First-principles data

crystal & space group & case & theory & remark & result \\
\hline
MgCd3Te4 & P-43m & (100) surface & r2SCAN+rVV10 & - & surface energy per unit area 0.45 J m⁻² \\
Ni2Pd4Pt3 (107) & I4mm & - & r2SCAN meta-GGA & - & surface energy per unit area 1.78 J m⁻² \\
GaTeI & P3m1 & pair: I Te & a learned potential & - & ML-potential energy change for the most favourable interchange of two atoms (ML-relaxed cells, not DFT-relaxed) 1.96 eV; machine-learned potential energy difference, lowest competing ordering minus the given structure, in cells relaxed by that potential and not by DFT (smallest cells, or any size if clearly below that structure) 311 meV per atom \\
CuTi27N26 & Fm-3m & spin polarization neglected & r2SCAN meta-GGA & - & heat of formation -1.82 eV per atom \\
ZnBeSe2 & Pna21 & - & r2SCAN+rVV10 & - & crystallographic density D_x 4.93 g cm⁻³; energy relative to competing phases 12 meV per atom; cohesive energy 3.62 eV per atom \\
RbYO2 & P63/mmc & - & G0W0@r2SCAN & - & calculated E_g^QP (G₀W₀) 6.27 eV \\
Zr2Si2Te4Se3 & P-1 & - & r2SCAN+rVV10 & - & volume per atom 31.4 A^3/atom \\
AgVP2S6 & P2/c & - & r2SCAN+rVV10 & - & calculated band gap 0.45 eV \\
InGa5O8F2 & C2/m & - & rev-vdW-DF2 & - & heat of formation -2.01 eV per atom \\
K2NiP2 & Cmcm & - & r2SCAN meta-GGA & - & crystallographic density D_x 2.71 g cm⁻³; energy relative to competing phases -35 meV per atom; cohesive energy 3.21 eV per atom \\
Mg4In2N & I41/amd & - & revTPSS & - & crystallographic density D_x 4.46 g cm⁻³; density of states at the Fermi level 0.14 per eV per atom \\
CsInS2 & C2 & - & r2SCAN+rVV10 & - & volume per atom 31.1 A^3/atom \\
Li2Hf6Os5Cu2Sb6 & C2 & - & r2SCAN meta-GGA & - & modulus of elasticity in shear 67 GPa; Young's modulus 176 GPa \\
BaPbTi2O6 & I4mm & - & G0W0@r2SCAN, before the exciton & - & calculated QP gap E_g (G₀W₀, no e–h interaction) 3.72 eV \\
La4Bi3Te & I4/mmm & - & r2SCAN+rVV10 & - & total magnetic moment per atom 0.00 μ_B/atom \\
MgAlVO4 (110) & Imma & - & r2SCAN meta-GGA & on (110), C next to V, H to O and V & r2SCAN activation energy for CH4 dissociation from the gas phase 0.72 eV; energy barrier for CH4 dissociation from the molecularly adsorbed state (r²SCAN) 0.93 eV; TS energy for CH4 bond scission calculated with the r2SCAN meta-GGA 0.72 eV \\
MgPt5Ag2 & P2/m & - & r2SCAN meta-GGA & - & total magnetic moment per atom 0.00 μ_B/atom \\
Sr3RhZn2 & Pnma & - & r2SCAN+rVV10 & - & bulk elastic modulus 30 GPa \\
Cu2ZrSe3 & C2/m & - & r2SCAN meta-GGA & - & modulus of elasticity in shear 24 GPa; Young's modulus 63 GPa \\
Ba8Ta16O24(PTeO3)(PO4)15 & R3 & - & r2SCAN meta-GGA & - & volume per atom 14.2 A^3/atom \\
La6MoSb2 & P-62m & - & r2SCAN meta-GGA & - & bulk elastic modulus 45 GPa \\
CsBSe2 & R-3c & - & HSE06 hybrid DFT & - & volume per atom 36.2 A^3/atom \\
Zr2Ni2Sn & P42/mnm & - & r2SCAN meta-GGA & - & calculated band gap 0.00 eV \\
Sb2SeS2 & C2/m & - & r2SCAN+rVV10 & - & bulk elastic modulus 24 GPa \\